Simulation summary

wurtzite-structure GaN containing 16.7 at.% magnesium and 16.7 at.% titanium relative to total cations (no applied stress, one SQS realization with cell contents Ga₃₂Mg₈Ti₈N₄₈, uniformly poled (one domain)) was studied in DFT (LDA) (remark: not checked against measurements), where its stiffness tensor element c11 equals 303 GPa, its stiffness tensor element c12 equals 137 GPa, its stiffness tensor element c13 equals 115 GPa, its stiffness tensor element c33 equals 290 GPa and its stiffness tensor element c44 equals 78 GPa. Within DFT (LDA), wurtzite-structure Al₀.₆₇Sc₀.₃₃N containing 2.08 at.% zinc and 2.08 at.% titanium relative to total cations (no applied stress, one SQS realization with cell contents Al₃₀Sc₁₆TiZnN₄₈, uniformly poled (one domain)) (remark: not checked against measurements) is found to have a stiffness tensor element c11 of 306 GPa, a stiffness tensor element c12 of 161 GPa, a stiffness tensor element c13 of 142 GPa, a stiffness tensor element c33 of 177 GPa and a stiffness tensor element c44 of 100 GPa. Within DFT (LDA), wurtzite-structure ZnO containing 8.33 at.% lithium and 8.33 at.% gallium relative to total cations (no applied stress, one SQS realization with cell contents Zn₄₀Li₄Ga₄O₄₈, uniformly poled (one domain)) (remark: not checked against measurements) is found to have a stiffness tensor element c11 of 206 GPa, a stiffness tensor element c12 of 124 GPa, a stiffness tensor element c13 of 107 GPa, a stiffness tensor element c33 of 206 GPa and a stiffness tensor element c44 of 38 GPa. polar orthorhombic (Pca21) HfO2 with Si on 9.38% of the cation sites (stress-free, one quasi-random Hf29Si3O64 cell, single domain, axis 1 the long one and 3 along the polarization as counted from fluorite) was studied in DFT (LDA) (remark: not checked against measurements), where its stiffness tensor element c11 equals 322 GPa, its stiffness tensor element c22 equals 397 GPa, its stiffness tensor element c33 equals 388 GPa, its stiffness tensor element c23 equals 145 GPa, its stiffness tensor element c13 equals 104 GPa and its stiffness tensor element c12 equals 138 GPa. polar orthorhombic (Pca21) ZrO2 with Sr on 3.12% of the cation sites and compensating vacancies on 1.56% of the O sites ((111) film at 0% biaxial strain, one quasi-random Zr31SrO63 cell, single domain, axis 1 the long one and 3 along the polarization as counted from fluorite) was studied in DFT-r2SCAN (remark: not checked against measurements), where its stiffness tensor element c11 equals 338 GPa, its stiffness tensor element c22 equals 363 GPa, its stiffness tensor element c33 equals 363 GPa, its stiffness tensor element c23 equals 120 GPa, its stiffness tensor element c13 equals 102 GPa and its stiffness tensor element c12 equals 130 GPa. wurtzite AlN doped with 16.7% Y on the cation sites ((0001) layer biaxially strained by -2%, one quasi-random Al₄₀Y₈N₄₈ structure, one polar domain) was studied in DFT-PBEsol (remark: not checked against measurements), where its stiffness tensor element c11 equals 316 GPa, its stiffness tensor element c12 equals 153 GPa, its stiffness tensor element c13 equals 123 GPa, its stiffness tensor element c33 equals 305 GPa and its stiffness tensor element c44 equals 77 GPa. polar orthorhombic (Pca21) ZrO2 with Al on 6.25% of the cation sites, compensating vacancies on 1.56% of the O sites and uncompensated vacancies on 1.56% of the O sites (stress-free, one quasi-random Zr30Al2O62 cell, single domain, axis 1 the long one and 3 along the polarization as counted from fluorite) was studied in DFT (LDA) (remark: not checked against measurements), where its stiffness tensor element c11 equals 355 GPa, its stiffness tensor element c22 equals 386 GPa, its stiffness tensor element c33 equals 380 GPa, its stiffness tensor element c23 equals 137 GPa, its stiffness tensor element c13 equals 122 GPa and its stiffness tensor element c12 equals 152 GPa. polar orthorhombic (Pca21) HfO₂ with Y on 12.5% of the cation sites and Nb on 12.5% of the cation sites (zero stress, single Hf₂₄Y₄Nb₄O₆₄ SQS, single domain, axis 1 ∥ long axis, axis 3 ∥ P (fluorite reference)) was studied in DFT-r2SCAN (remark: not checked against measurements), where its stiffness tensor element c11 equals 318 GPa, its stiffness tensor element c22 equals 382 GPa, its stiffness tensor element c33 equals 375 GPa, its stiffness tensor element c23 equals 122 GPa, its stiffness tensor element c13 equals 90 GPa and its stiffness tensor element c12 equals 119 GPa. Within r²SCAN+rVV10, vacancy-compensated Cd-doped Pca2₁ Hf₀.₅Zr₀.₅O₂, Cd on 3.12% of cation sites and vacancies on 1.56% of O sites (zero stress, single Zr₁₆Hf₁₅CdO₆₃ SQS, single domain, axis 1 ∥ long axis, axis 3 ∥ P (fluorite reference)) (remark: not checked against measurements) is found to have a stiffness tensor element c11 of 379 GPa, a stiffness tensor element c22 of 385 GPa, a stiffness tensor element c33 of 383 GPa, a stiffness tensor element c23 of 129 GPa, a stiffness tensor element c13 of 119 GPa and a stiffness tensor element c12 of 150 GPa. polar orthorhombic (space group No. 29) Hf₀.₅Zr₀.₅O₂ co-substituted with Al (12.5% of cation sites) and Ti (6.25% of cation sites) plus compensating O-site vacancies (3.12% of O sites) (zero stress, single Hf₁₃Zr₁₃Al₄Ti₂O₆₂ SQS, single domain, axis 1 ∥ long axis, axis 3 ∥ P (fluorite reference)) was studied in DFT (LDA) (remark: not checked against measurements; a more distorted form of the stress-free polar phase is lower), where its stiffness tensor element c11 equals 277 GPa, its stiffness tensor element c22 equals 277 GPa, its stiffness tensor element c33 equals 322 GPa, its stiffness tensor element c23 equals 92 GPa, its stiffness tensor element c13 equals 67 GPa and its stiffness tensor element c12 equals 95 GPa. wurtzite AlN doped with 25% Lu on the cation sites (no applied stress, one SQS realization with cell contents Al₃₆Lu₁₂N₄₈, uniformly poled (one domain)) was studied in DFT-r2SCAN (remark: not checked against measurements), where its stiffness tensor element c11 equals 308 GPa, its stiffness tensor element c12 equals 137 GPa, its stiffness tensor element c13 equals 122 GPa, its stiffness tensor element c33 equals 262 GPa and its stiffness tensor element c44 equals 97 GPa. Within r²SCAN+rVV10, vacancy-compensated Cd-doped Pca2₁ Hf₀.₅Zr₀.₅O₂, Cd on 9.38% of cation sites and vacancies on 4.69% of O sites (zero stress, single Zr₁₅Hf₁₄Cd₃O₆₁ SQS, single domain, axis 1 ∥ long axis, axis 3 ∥ P (fluorite reference)) (remark: not checked against measurements; the polar phase is strongly distorted; a more distorted form of the stress-free polar phase is lower) is found to have a stiffness tensor element c11 of 315 GPa, a stiffness tensor element c22 of 378 GPa, a stiffness tensor element c33 of 380 GPa, a stiffness tensor element c23 of 131 GPa, a stiffness tensor element c13 of 115 GPa and a stiffness tensor element c12 of 129 GPa. wurtzite GaN doped with 33.3% Sc on the cation sites ((0001) layer biaxially strained by +2%, one quasi-random Ga₃₂Sc₁₆N₄₈ structure, one polar domain) was studied in DFT-r2SCAN (remark: not checked against measurements), where its stiffness tensor element c11 equals 267 GPa, its stiffness tensor element c12 equals 123 GPa, its stiffness tensor element c13 equals 114 GPa, its stiffness tensor element c33 equals 192 GPa and its stiffness tensor element c44 equals 88 GPa. wurtzite-structure AlN containing 8.33 at.% gallium and 8.33 at.% lutetium relative to total cations (no applied stress, one SQS realization with cell contents Al₄₀Ga₄Lu₄N₄₈, uniformly poled (one domain)) was studied in DFT (LDA) (remark: not checked against measurements), where its stiffness tensor element c11 equals 355 GPa, its stiffness tensor element c12 equals 143 GPa, its stiffness tensor element c13 equals 120 GPa, its stiffness tensor element c33 equals 328 GPa and its stiffness tensor element c44 equals 102 GPa. wurtzite AlN doped with 8.33% Sc on the cation sites (no applied stress, one SQS realization with cell contents Al₄₄Sc₄N₄₈, uniformly poled (one domain)) was studied in DFT-PBEsol, where its stiffness tensor element c11 equals 352 GPa, its stiffness tensor element c12 equals 140 GPa, its stiffness tensor element c13 equals 116 GPa, its stiffness tensor element c33 equals 303 GPa and its stiffness tensor element c44 equals 106 GPa. wurtzite AlN doped with 8.33% Gd on the cation sites ((0001) layer biaxially strained by 0%, one quasi-random Al₄₄Gd₄N₄₈ structure, one polar domain) was studied in DFT-r2SCAN (remark: not checked against measurements), where its stiffness tensor element c11 equals 353 GPa, its stiffness tensor element c12 equals 137 GPa, its stiffness tensor element c13 equals 112 GPa, its stiffness tensor element c33 equals 334 GPa and its stiffness tensor element c44 equals 107 GPa. wurtzite Al₀.₈₃Sc₀.₁₇N doped with 4.17% La on the cation sites (no applied stress, one SQS realization with cell contents Al₃₈Sc₈La₂N₄₈, uniformly poled (one domain)) was studied in DFT (LDA) (remark: not checked against measurements), where its stiffness tensor element c11 equals 313 GPa, its stiffness tensor element c12 equals 146 GPa, its stiffness tensor element c13 equals 126 GPa, its stiffness tensor element c33 equals 266 GPa and its stiffness tensor element c44 equals 90 GPa. Within DFT-r2SCAN, wurtzite AlN with Si on 8.33% of the cation sites and C on 8.33% of the anion sites (no applied stress, one SQS realization with cell contents Al₄₄Si₄C₄N₄₄, uniformly poled (one domain)) (remark: not checked against measurements) is found to have a stiffness tensor element c11 of 410 GPa, a stiffness tensor element c12 of 136 GPa, a stiffness tensor element c13 of 103 GPa, a stiffness tensor element c33 of 382 GPa and a stiffness tensor element c44 of 124 GPa. wurtzite GaN doped with 66.7% Sc on the cation sites (no applied stress, one SQS realization with cell contents Sc₃₂Ga₁₆N₄₈, uniformly poled (one domain)) was studied in DFT-r2SCAN (remark: not checked against measurements), where its stiffness tensor element c11 equals 257 GPa, its stiffness tensor element c12 equals 172 GPa, its stiffness tensor element c13 equals 121 GPa, its stiffness tensor element c33 equals 144 GPa and its stiffness tensor element c44 equals 117 GPa. wurtzite-structure AlN containing 8.33 at.% zinc and 8.33 at.% zirconium relative to total cations ((0001) layer biaxially strained by +1%, one quasi-random Al₄₀Zn₄Zr₄N₄₈ structure, one polar domain) was studied in DFT-PBEsol (remark: not checked against measurements), where its stiffness tensor element c11 equals 322 GPa, its stiffness tensor element c12 equals 128 GPa, its stiffness tensor element c13 equals 113 GPa, its stiffness tensor element c33 equals 270 GPa and its stiffness tensor element c44 equals 100 GPa. wurtzite AlN with Gd on 25% of the cation sites (stress-free, one quasi-random Al36Gd12N48 cell, single domain) was studied in DFT-HSE06 (remark: not checked against measurements), where its stiffness tensor element c11 equals 278 GPa, its stiffness tensor element c12 equals 127 GPa, its stiffness tensor element c13 equals 115 GPa, its stiffness tensor element c33 equals 269 GPa and its stiffness tensor element c44 equals 82 GPa. polar orthorhombic ZrO₂ (space group Pca2_1) with 12.5% of the cations replaced by La and 6.25% of the anions replaced by F (zero stress, single Zr₂₈La₄O₆₀F₄ SQS, single domain, axis 1 ∥ long axis, axis 3 ∥ P (fluorite reference)) was studied in DFT-PBEsol (remark: not checked against measurements), where its stiffness tensor element c11 equals 298 GPa, its stiffness tensor element c22 equals 328 GPa, its stiffness tensor element c33 equals 340 GPa, its stiffness tensor element c23 equals 129 GPa, its stiffness tensor element c13 equals 108 GPa and its stiffness tensor element c12 equals 123 GPa. vacancy-compensated Mg-doped Pca2₁ Hf₀.₅Zr₀.₅O₂, Mg on 3.12% of cation sites and vacancies on 1.56% of O sites (film orientation (111), biaxial strain -1%, alloy model: one Zr₁₆Hf₁₅MgO₆₃ SQS, domain state: single, tensor axes: 1 = long axis, 3 = P direction from the fluorite reference) was studied in r²SCAN+rVV10 (remark: not checked against measurements), where its stiffness tensor element c11 equals 399 GPa, its stiffness tensor element c22 equals 399 GPa, its stiffness tensor element c33 equals 392 GPa, its stiffness tensor element c23 equals 134 GPa, its stiffness tensor element c13 equals 125 GPa and its stiffness tensor element c12 equals 159 GPa. Within DFT-r2SCAN, polar orthorhombic (space group No. 29) HfO₂ co-substituted with Y (6.25% of cation sites) and Sc (6.25% of cation sites) plus compensating O-site vacancies (3.12% of O sites) (zero stress, single Hf₂₈Y₂Sc₂O₆₂ SQS, single domain, axis 1 ∥ long axis, axis 3 ∥ P (fluorite reference)) (remark: not checked against measurements) is found to have a stiffness tensor element c11 of 361 GPa, a stiffness tensor element c22 of 383 GPa, a stiffness tensor element c33 of 393 GPa, a stiffness tensor element c23 of 129 GPa, a stiffness tensor element c13 of 113 GPa and a stiffness tensor element c12 of 141 GPa. Within DFT-r2SCAN, wurtzite-structure AlN containing 16.7 at.% calcium and 16.7 at.% hafnium relative to total cations ((0001) layer biaxially strained by 0%, one quasi-random Al₃₂Ca₈Hf₈N₄₈ structure, one polar domain) (remark: not checked against measurements) is found to have a stiffness tensor element c11 of 272 GPa, a stiffness tensor element c12 of 129 GPa, a stiffness tensor element c13 of 113 GPa, a stiffness tensor element c33 of 224 GPa and a stiffness tensor element c44 of 83 GPa. Pca21-phase Hf₀.₅Zr₀.₅O₂ with germanium on 6.25% of its cation sites and charge-uncompensated vacancies on 3.12% of its O sites (zero stress, single Hf₁₅Zr₁₅Ge₂O₆₂ SQS, single domain, axis 1 ∥ long axis, axis 3 ∥ P (fluorite reference)) was studied in DFT-HSE06 (remark: not checked against measurements), where its stiffness tensor element c11 equals 313 GPa, its stiffness tensor element c22 equals 359 GPa, its stiffness tensor element c33 equals 345 GPa, its stiffness tensor element c23 equals 110 GPa, its stiffness tensor element c13 equals 82 GPa and its stiffness tensor element c12 equals 111 GPa. vacancy-compensated Yb-doped Pca2₁ ZrO₂, Yb on 18.8% of cation sites and vacancies on 4.69% of O sites (zero stress, single Zr₂₆Yb₆O₆₁ SQS, single domain, axis 1 ∥ long axis, axis 3 ∥ P (fluorite reference)) was studied in DFT-PBEsol (remark: not checked against measurements; the polar phase is strongly distorted), where its stiffness tensor element c11 equals 305 GPa, its stiffness tensor element c22 equals 378 GPa, its stiffness tensor element c33 equals 354 GPa, its stiffness tensor element c23 equals 128 GPa, its stiffness tensor element c13 equals 87 GPa and its stiffness tensor element c12 equals 129 GPa. wurtzite Al₀.₆₇Sc₀.₃₃N doped with 2.08% Gd on the cation sites (no applied stress, one SQS realization with cell contents Al₃₁Sc₁₆GdN₄₈, uniformly poled (one domain)) was studied in DFT (LDA) (remark: not checked against measurements), where its stiffness tensor element c11 equals 302 GPa, its stiffness tensor element c12 equals 157 GPa, its stiffness tensor element c13 equals 141 GPa, its stiffness tensor element c33 equals 185 GPa and its stiffness tensor element c44 equals 100 GPa. Within DFT-PBEsol, polar orthorhombic (Pca21) Hf₀.₅Zr₀.₅O₂ with Ca on 6.25% of the cation sites and W on 6.25% of the cation sites (zero stress, single Hf₁₄Zr₁₄Ca₂W₂O₆₄ SQS, single domain, axis 1 ∥ long axis, axis 3 ∥ P (fluorite reference)) (remark: not checked against measurements) is found to have a stiffness tensor element c11 of 338 GPa, a stiffness tensor element c22 of 361 GPa, a stiffness tensor element c33 of 353 GPa, a stiffness tensor element c23 of 121 GPa, a stiffness tensor element c13 of 105 GPa and a stiffness tensor element c12 of 132 GPa. Within DFT (LDA), wurtzite AlN with B on 8.33% of the cation sites, with the dopants confined to every second basal plane (stress-free, Al44B4N48 cell, single domain) (remark: not checked against measurements) is found to have a stiffness tensor element c11 of 411 GPa, a stiffness tensor element c12 of 148 GPa, a stiffness tensor element c13 of 118 GPa, a stiffness tensor element c33 of 387 GPa and a stiffness tensor element c44 of 121 GPa. Within DFT-r2SCAN, HfO₂ in the polar orthorhombic phase (space group Pca2_1, No. 29) with uncompensated V_O on 1.56% of O sites ((001) film, biaxial misfit strain 0%, Hf₃₂O₆₃ computational cell, one domain, axis 1 longest, P defined relative to fluorite and pointing along axis 3) (remark: not checked against measurements) is found to have a stiffness tensor element c11 of 388 GPa, a stiffness tensor element c22 of 410 GPa, a stiffness tensor element c33 of 397 GPa, a stiffness tensor element c23 of 131 GPa, a stiffness tensor element c13 of 112 GPa and a stiffness tensor element c12 of 149 GPa. Within r²SCAN+rVV10, vacancy-compensated Ba-doped Pca2₁ ZrO₂, Ba on 6.25% of cation sites and vacancies on 3.12% of O sites (film orientation (001), biaxial strain -2%, alloy model: one Zr₃₀Ba₂O₆₂ SQS, domain state: single, tensor axes: 1 = long axis, 3 = P direction from the fluorite reference) (remark: not checked against measurements) is found to have a stiffness tensor element c11 of 392 GPa, a stiffness tensor element c22 of 312 GPa, a stiffness tensor element c33 of 344 GPa, a stiffness tensor element c23 of 121 GPa, a stiffness tensor element c13 of 122 GPa and a stiffness tensor element c12 of 166 GPa.